Simulation summary

formula  symmetry  theory  imaginary dielectric function ε2 (interband only) at 3 eV  imaginary dielectric function ε2 (interband only) at 5 eV
La2Ru3  Cmce  r²SCAN  22  8.9